Simulation summary

MACE-MPA-0 (machine-learned potential) run on CaGaP2O8 in C2/m, #12 finished: volume = 12.7 Å³/atom
PBEsol run on Mg4RhPd2Ag in R-3m, #166 finished: density of states within about 0.2 eV of the Fermi level = 0.420 states/eV per atom, elastic constant C11 = 167.0 GPa, elastic constant C12 = 80.85 GPa, elastic constant C13 = 56.19 GPa, elastic constant C33 = 188.4 GPa, elastic constant C44 = 15.25 GPa
MACE-MPA-0+D3(BJ) (machine-learned potential) run on HfZr2S3Se3 in R3, #146 finished: volume = 23.1 Å³/atom
PBEsol run on HfFe2Pd9 in P4/mmm, +1% biaxial strain in the (110) plane finished: lattice constant a = 3.884 Å, lattice constant c = 11.71 Å, density = 11.73 g/cm³, mean distance to the nearest neighbour = 2.717 Å, shortest distance from Fe to its first shell of neighbours = 2.707 Å, longest distance from Fe to its first shell of neighbours = 2.771 Å
PET-OMat-S (machine-learned potential) run on CoCuAgAl3 in I4/mmm, #139 finished: elastic constant C44 = 66.39 GPa, Poisson's ratio (Hill average) = 0.329, longitudinal speed of sound in a polycrystal = 5.451 km/s, transverse speed of sound in a polycrystal = 2.755 km/s, elastic Debye temperature = 384.0 K
PBEsol run on Cd2PtSn in Cmc21, #36, +1% uniaxial strain along [001], other dimensions held finished: density of states within about 0.2 eV of the Fermi level = 0.337 states/eV per atom
PBEsol run on CoTiAl6 in P-6m2, #187 finished: density of states within about 0.2 eV of the Fermi level = 0.418 states/eV per atom
r2SCAN run on Cd4SnSiO8 in P2/m, #10 (remark: doubtful) finished: hole mass (harmonic mean over directions) = 5.469 m_e